Calculated properties

When HfV3O8 [Pmmm, orthorhombic] is calculated with SevenNet-l3i5 (machine-learned potential), the bulk modulus is 237 GPa.
When Zr4CN3 [Pmmm] is calculated with MACE-MPA-0 (machine-learned potential), the bulk modulus is 251 GPa.
When Cd6S3Se2Te [P31m, trigonal] is calculated with DFT (LDA), the bulk modulus is 57 GPa.
We ran PBE+D3(BJ) on MgSn3O4 [Cm, monoclinic] and found that its bulk modulus is 36 GPa.